Simulation summary

formula & space group & case & theory & remark & result \\
\hline
(11-20) trigonal Au$_{3}$Ag$_{3}$In$_{2}$ surface & #156 & slab thickness = 4.4 Å & HSE06 & doubtful: it includes the strain energy of another functional's geometry & surface energy σ 0.69 J m⁻² \\
(010) orthorhombic MnCr$_{2}$TaO$_{8}$ surface & #65 & slab thickness = 9.6 Å & HSE06 & not the ground state & mean density of states in a window of roughly ±0.2 eV centred on E$_{F}$ 0.060 states/eV per atom; spin polarization near E$_{F}$ 100 %; largest local spin magnetic moment μ$_{spin}$ 2.937 Bohr magnetons \\
orthorhombic V$_{2}$Al$_{2}$B & #38 & - & PET-MAD-S 1.6 (machine-learned potential) & - & V/N 13.4 Å³ per atom \\
(110) L21 DyAg2In surface & - & 4.9 Å thick & r2SCAN & - & spin polarization near E$_{F}$ -53.26 %; largest local spin magnetic moment μ$_{spin}$ 4.453 Bohr magnetons \\
Ti2Rh4Ni2B & I4/mmm & - & PBEsol & without LO-TO splitting & highest Γ-point phonon frequency 681 cm-1 \\
rhombohedral Ca$_{3}$LaNi$_{8}$ & #160 & neutral nickel vacancy (VNi) (site 2 of 4), periodic cell with 36 atoms & r2SCAN & - & mean density of states in a window of roughly ±0.4 eV centred on E$_{F}$ 0.742 states/eV per atom \\
monoclinic Bi$_{2}$S$_{3}$O$_{12}$ & #15 & hydrogen on the oxygen site (HO) (site 1 of 6), substitution level 1/24 & r2SCAN & - & M$_{tot}$ per cell 1 Bohr magnetons; largest local spin magnetic moment μ$_{spin}$ 0.263 Bohr magnetons \\
Ruddlesden–Popper Sr$_{3}$Ti$_{2}$O$_{7}$ & #139 & nickel on the titanium site (NiTi), substitution level 1/4 & LDA & doubtful: it includes the strain energy of another functional's geometry & substitution energy 7.94 eV \\
(010) monoclinic Cu$_{2}$SbTe$_{3}$ surface & #9 & slab thickness = 22.0 Å & HSE06 & - & work function 5.32 eV \\
orthorhombic Pd$_{5}$Ni$_{7}$ & #65 & - & r2SCAN & - & total magnetic moment per atom 0.61 μB/atom \\
monoclinic Sc$_{6}$O$_{4}$N & #5 & - & HSE06 & - & mean density of states in a window of roughly ±0.4 eV centred on E$_{F}$ 0.310 states/eV per atom; energy relative to the composition-weighted average of Sc$_{6}$N$_{5}$ and Sc$_{6}$O$_{5}$ in their C2/m forms -46.23 meV/atom \\
MgY2F8 & C2/m & (010) surface, 10.5 Å film & HISS & - & electron affinity 1.51 eV \\
rhombohedral In$_{3}$Bi$_{3}$Se$_{8}$ & #166 & silicon on the bismuth site (SiBi), substitution level 1/6 & r2SCAN & - & length of lattice vector a 8.420 Å; lattice constant c 20.35 Å; mean distance between the dopant and its 6 nearest neighbours 2.749 Å; relative variation of the volume per atom -3.198 % \\
monoclinic In$_{8}$Te$_{3}$Se$_{3}$S$_{2}$ & #6 & gallium on the indium site (GaIn) (site 7 of 8), substitution level 1/16 & HSE06+D3(BJ) & doubtful: it includes the strain energy of another functional's geometry & substitution energy 0.07 eV \\
trigonal CaScPt$_{2}$Ga$_{2}$ & #164 & - & HSE12s & - & computed band gap E$_{g}$ 0.00 eV \\
rhombohedral Sr$_{2}$CaAl$_{9}$ & #166 & barium on the strontium site (BaSr), substitution level 1/8 & rev-vdW-DF2 & - & mean density of states in a window of roughly ±0.4 eV centred on E$_{F}$ 0.399 states/eV per atom \\